| Compound | Symmetry | Case | Functional | Remark | Result |
|---|---|---|---|---|---|
| tetragonal Ga6AuCa | P4/mmm | (101) slab, top layer a half layer of Ca, then Ga | r2SCAN meta-GGA | - | E_vac − EF 3.7 eV |
| rhombohedral Mo7La7O30 | R-3 | (10-10) slab, top layer 2 O (out of 5 O), then 2 O (out of 3 O), La (out of LaO), LaO, Mo, Mo (out of MoO), O, O (out of MoO), O (out of LaO), O, O (out of 3 O), 2 O, 3 O (out of 5 O) and LaMo | r2SCAN+U | - | out-of-plane displacement of outer oxygen atoms (positive away from the slab centre) -0.10 angstrom |
| orthorhombic BiSbSe3 | - | Se_{Sb} | HSE06 hybrid DFT | - | (+/0) level relative to the valence band maximum 0.79 eV; (+/0) level's depth below the conduction band minimum 0.55 eV; (0/-) level relative to the valence band maximum 0.91 eV; (0/-) level's depth below the conduction band minimum 0.43 eV |
| Ca3MgTe4 | Cmmm | (010) surface, ending in Ca2Te2 over CaMgTe2, from the bulk band edges | r2SCAN+rVV10 | - | ionization energy 4.5 eV |
| monoclinic potassium tetrathionate | Cc | N_{O}, site 4a at 0.12 0.06 0.44 | r2SCAN with HSE06 band edges | - | no. of unpaired electrons for defect charge +1 0.00; no. of unpaired electrons for defect charge 0 1; no. of unpaired electrons for defect charge -1 0.00 |
| diamond cubic silicon | - | Zn_{Si}-Si_{i} pair | HSE06 hybrid DFT | Zn_Si–Si_i(+1) has rearranged away from the named sites | Eb (EF at midgap, > 0 is attractive) 3.62 eV |
| bixbyite indium oxide | - | Ge_{In}-Hf_{In} pair | HSE06 hybrid DFT | - | Eb (Fermi level at the host's own trapped hole's level, > 0 is attractive) -0.30 eV; Eb (EF at midgap, > 0 is attractive) -0.30 eV; Eb (EF at the CBM, > 0 is attractive) -0.30 eV; Eb (neutral pair from neutral constituents, > 0 is attractive) -0.30 eV |
| InGa3N4 | Cm | N on In's site, in equilibrium with the phases into which the crystal would decompose | r2SCAN with HSE06 band edges | - | E_form (EF at midgap) 5.75 eV |
| 2H-silver aluminate | - | V_{Al} | r2SCAN with HSE06 band edges | further charges may be stable | ZPL (e⁻ capture at q = -2) 1.32 eV; dFC (electron capture, initial charge state -2) 0.31 eV; average phonon energy ⟨ħω⟩ for electron trapping at a defect of charge -2 67 meV; lower bound on the Huang–Rhys factor S for electron capture in charge state -2 4.7; classical barrier for nonradiative electron capture in the -2 charge state 0.80 eV; photoluminescence peak energy for radiative recombination of a conduction-band electron with the defect in charge state -2 1.00 eV |
| Ir0.492Ag0.508 | Fm-3m | random-alloy phase | r2SCAN meta-GGA | - | alloy formation energy relative to the end members 366.9 meV/atom; symmetric Margules parameter W 1.468 eV per shared site; theoretical density 15.86 g cm⁻³; V/V_Vegard − 1 -0.5 % |
| tetragonal CdCu2SiSe4 | I-42m | (103) slab, top layer Se, then Si, from the bulk band edges | r2SCAN meta-GGA | - | electron affinity 4.4 eV |
| orthorhombic Gd5La3O12 | I212121 | (011) slab, top layer GdO, then O, from the bulk band edges | r2SCAN meta-GGA | - | electron affinity 0.7 eV |
| Bi2GeSe4 | R-3m | - | HSE06 hybrid DFT | - | calculated single-layer band gap 1.27 eV |
| orthorhombic strontium stannate | Imma | H_{i} | HSE06 hybrid DFT | The perfect crystal gains by a distortion that a defect or a carrier set off in another calculation, so it is probably unstable at 0 K, and these numbers are for the undistorted form | (+/0) level relative to the valence band maximum 3.45 eV; (+/0) level's depth below the conduction band minimum 0.02 eV |
| Cu2HgSiSe2S2 | Fmm2 | Eu on Hg's site, in the growth that favours it most | r2SCAN with HSE06 band edges | further charges may be stable | ΔEf(q = 0) with the Fermi energy at the VBM 0.80 eV |
| BN | - | Ga migration by the interstitial mechanism, zinc-blende, charge +1 | HSE06 hybrid DFT | this method missed its lab check | E_mig for diffusion in three dimensions 5.46 eV |